Computed values

DFT (PBEsol) gives CsRbHgGeSe4 [I-4] a hole conductivity effective mass (directional harmonic mean) of 0.735 mₑ and a maximum phonon frequency at Γ (simulation cell) of 260.4 cm-1. DFT (PBEsol) gives SrZnO2 [P3121] a hole conductivity effective mass (directional harmonic mean) of 2.769 mₑ, a polycrystalline shear modulus in the Voigt-Reuss-Hill approximation of 30.51 GPa, a modulus of elasticity (Hill average) of 83.13 GPa, a single-crystal elastic constant C11 of 148.5 GPa and a single-crystal elastic constant C12 of 94.51 GPa. DFT (PBEsol) gives rhombohedral CuLuSe₂ [R3̄m] a calculated E_g^dir of 2.084 eV. SevenNet-l3i5 (machine-learned potential) predicts that HgZnSi2Bi4 [I-4] (remark: without LO-TO splitting) has an ω_max(Γ) of 272 cm-1. r²SCAN+rVV10 predicts that trigonal ClFeNaO₆ [P312] has a net magnetization of 0.2 μB/atom. r2SCAN meta-GGA gives tetragonal AsNb₂ [I4/mmm] (remark: without LO-TO splitting) an ω_max(Γ) of 297 cm-1. PET-MAD-S 1.6 (machine-learned potential) predicts that tetragonal BaGaMgSn₂ [I4̄m2] has a V/N of 29 Å³ per atom. HSE06 hybrid DFT gives Hf2Zr2O [P4/mmm] a density of states within about 0.2 eV of the Fermi energy of 0.532 states/eV per atom. r²SCAN+D3(BJ) predicts that 3R-InSe ((0001)-plane biaxial strain: -3%) has a strain perpendicular to the (0001) plane of 2.159 %. HSE06 hybrid DFT predicts that cubic MgNY₃ [Pm3̄m] has a density of states within about 0.2 eV of the Fermi energy of 0.844 states/eV per atom. DFT (PBEsol) predicts that orthorhombic Co₅Mo [Cmmm] (keeping the MoPd₅ lattice) (remark: doubtful) has an avg. NN distance r_NN of 2.733 Å and an average distance from the Co site to its 12 nearest neighbors of 2.742 Å. DFT-LDA predicts that rhombohedral CdMgSeTe [R3m] has an electron effective mass of 0.10 mₑ. PET-OMat-S (machine-learned potential) predicts that orthorhombic AgAs₂CuGa₄Te₄ [C222] has an enthalpy of formation of -0.3 eV/atom. r²SCAN+D3(BJ) gives rhombohedral S₂Zr [R3̄m] a lowest ω_opt(Γ) (< 0 if imaginary) of 161.2 cm-1. PET-OMAD-S (machine-learned potential) gives tetragonal Ga₂LiRbS₄ [I4̄] a V/N of 23 Å³ per atom. r2SCAN meta-GGA gives tetragonal AlAs₅Ga₂Sc₂ [I4̄m2] a crystallographic density D_x of 4.186 g/cm^3, an avg. NN distance r_NN of 2.506 Å, a unit-cell edge length a of 4.087 Å, a unit cell dimension c of 29.97 Å and an average distance from the Sc site to its 4 nearest neighbors of 2.624 Å. GLLB-SC gives HfSi3C4 [P-4m2] an electron effective mass of 0.38 mₑ. TM gives trigonal Be₂Hg₂SSe₃ [P3m1] an enthalpy of formation of -0.4 eV/atom. HISS predicts that trigonal Cu₂MgSrZn₂ [P3̄m1] (keeping the SrMgAu₂Zn₂ lattice) (remark: without LO-TO splitting) has an ω_max(Γ) of 218 cm-1. vdW-DF-cx predicts that rhombohedral BGa₂InP₄ [R3m] ((0001)-plane biaxial strain: +0.5%) (remark: doubtful: the gap is so narrow that the bands may be crossed or inverted) has a calculated electronic band gap of 0.1 eV. r²SCAN+SOC gives tetragonal AlMoNi₂ [P4/mmm] a density of states within about 0.2 eV of the Fermi energy of 0.828 states/eV per atom. DFT (PBEsol) gives trigonal P₂ReV [P3̄m1] an elastic-constant Debye temperature T_D of 548.2 K. DFT-LDA predicts that cubic AuCa₂Pt [Fm3̄m] has a density of states within about 0.2 eV of the Fermi energy of 0.454 states/eV per atom and a Fermi-surface average of v_F of 7.179 10⁵ m/s. r2SCAN meta-GGA predicts that monoclinic Li₃PSe₃Te [Cm] ((100)-plane biaxial strain: +0.75%) has a lowest ω_opt(Γ) (< 0 if imaginary) of 47.40 cm-1, a ⟨ε_∞⟩ of 5.138 and a n_avg (long-wavelength limit, mean over directions) of 2.267.